Simulation summary

[SevenNet-l3i5 (machine-learned potential)] Ni2Pd2SbAs (P4mm): elastic stiffness constant C11 = 176.4 GPa, elastic stiffness constant C12 = 133.4 GPa, elastic stiffness constant C13 = 143.9 GPa, elastic stiffness constant C33 = 235.2 GPa, elastic stiffness constant C44 = -76.21 GPa
[DFT (PBEsol)] ordered Si₀.₅Sn₀.₅ (P6₃mc, no. 186): lowest Γ-point phonon frequency excluding acoustic modes (imaginary reported as negative) = 48.19 cm⁻¹
[hybrid DFT (HSE06)] Si1 Zr2 (I4/mcm, no. 140), +1.5% strain along the [001] axis, no transverse cell relaxation: electronic DOS in a window of about ±0.2 eV centered on the Fermi energy = 0.291 states/eV per atom
[EV93] C3 Ta2 Zr2 (C2/m, no. 12): theoretical energy gap = 0.00 eV
[hybrid DFT (HSE06)] C4 Cr4 Mo2 Nb1 Zr1 (I4mm, no. 107), at 7.5 GPa: electronic DOS in a window of about ±0.4 eV centered on the Fermi energy = 0.447 states/eV per atom
[SevenNet-0 (machine-learned potential)] ordered Mg₀.₈₇₅Zn₀.₁₂₅ (P-6m2, no. 187): volume per atom = 21.7 Å³ per atom
[rVV10] C₂H₇ClN₄O₄S (P-1, no. 2): theoretical direct band gap = 3.120 eV
[PET-OMAD-S+D3(BJ) (machine-learned potential)] Br4 Ga1 Hg1 (P-1, no. 2), +3% (001) biaxial strain: strain energy Es = 3.829 meV/atom, average of the two in-plane principal stresses (tension taken as positive) = 0.637 GPa
[r2SCAN+D3(BJ)-ATM] hexachlorobenzene (C₆Cl₆): electron effective mass = 0.81 m0
[hybrid DFT (HSE06)] Y2ZnSnO6 (C2/m), on the lattice of Y2ZnPtO6: theoretical direct band gap = 4.715 eV, directionally averaged hole effective mass (harmonic mean) = 0.869 m0
[WC] PtIrCu2Al6 (P3m1) (remark: doubtful: it includes the strain energy of another functional's geometry): E_form = -0.60 eV/atom
[DFT (PBEsol)] Bi1 Sc2 Te3 Y2 (Cmmm, no. 65): volume per atom = 26.9 Å³ per atom
[DFT (r2SCAN)] Ag1 F6 Ti1 (P-1, no. 2) (remark: doubtful): electron effective mass = 1.66 m0
[hybrid DFT (HSE06)] NaAgBaFeV2O8 (P3m1) (remark: doubtful: a missing or small moment may come from starting with too little spin, or none): theoretical energy gap = 2.97 eV
[hybrid DFT (HSE06)] Au1 Pb1 Sc1 Se3 (P2₁/m, no. 11): theoretical direct band gap = 0.911 eV
[PET-OMat-S (machine-learned potential)] Cr1 O6 Rb1 Te1 (P312, no. 149), at 15 GPa: volume per atom = 12.9 Å³ per atom
[vdW-DF2] Hg1 Pb3 Se2 Te2 (Cmmm, no. 65), +2.4% (010) biaxial strain, out-of-plane dimension fixed (remark: doubtful): strain energy Es = 11.03 meV/atom
[hybrid DFT (HSE06)] Pt6 Ti1 Y1 (P4/mmm, no. 123): volume per atom = 16.0 Å³ per atom
[DFT (PBEsol)] ordered Ge₀.₂₅Si₀.₇₅O₂ (P2/m, no. 10): cell length a = 4.248 angstrom, length of lattice vector b = 2.734 angstrom, unit cell dimension c = 8.518 angstrom, theoretical density = 4.782 g/cm3, average nearest-neighbor distance = 1.792 angstrom, angle β between the conventional lattice vectors a and c = 90.27 degrees
[BLYP] Mg2B3 (C2/m): electronic DOS in a window of about ±0.2 eV centered on the Fermi energy = 0.395 states/eV per atom
[SevenNet-0 (machine-learned potential)] Li3 S1 Se3 Ta1 (R3m, no. 160): compression modulus = 13 GPa
[SCAN] Nb3 Si2 Sn2 Ti1 (P-6m2, no. 187): electronic DOS in a window of about ±0.4 eV centered on the Fermi energy = 0.504 states/eV per atom
[hybrid DFT (HSE06)] Cr1 Mn1 Se4 (C2/m, no. 12): highest spin moment of any atom = 3.649 μ_B
[DFT (r2SCAN)] Ag3 Ni2 Y3 (P-62m, no. 189), -1% (0001) biaxial strain: perpendicular strain ε⊥ along the (0001) normal = 1.170 %
[SG4] HgInN3O6 (R3): electron effective mass = 0.39 m0
[DD-r2SCANH] Tl2PbBr4 (C2/m), -3.6% uniaxial strain along [100] (remark: doubtful: the cell may not be fully relaxed): theoretical energy gap = 3.56 eV
[DFT-LDA] Cd4STe3 (P-43m), on the lattice of Hg4STe3: electron effective mass = 0.05 m0
[r2SCAN+SOC] Mo4 Ti5 (P-3m1, no. 164): electronic DOS in a window of about ±0.2 eV centered on the Fermi energy = 1.090 states/eV per atom
[HISS] Y3PdIn5 (P-62m), -0.75% uniaxial strain along [1-100]: theoretical energy gap = 0.00 eV
[DFT-LDA] C₁₈H₄I₄N₄S₄ (P-1, no. 2), at 6 GPa: theoretical energy gap = 1.01 eV
[DD-r2SCANH] CO2 (Pbcn): theoretical direct band gap = 11.87 eV
[TM] Au1 O3 Sm1 (Pm-3m, no. 221) (remark: doubtful): electronic DOS in a window of about ±0.2 eV centered on the Fermi energy = 1.669 states/eV per atom